When vacancy–substitutional complex V_Se–Co_Mo in a freestanding 2H-MoSe2 sheet is calculated with DFT-HSE06 (remark: such sites, shapes and spins missed their lab check), the distance from the Co atom to its nearest neighbour, Se (charge +1) is 2.34 Å, the Bader charge of the Co atom (charge +1) is 0.42 e, the distance from the Co atom to its nearest neighbour, Se (charge 0) is 2.32 Å, the Bader charge of the Co atom (charge 0) is 0.53 e, the distance from the Co atom to its nearest neighbour, Se (charge -1) is 2.34 Å and the Bader charge of the Co atom (charge -1) is 0.44 e.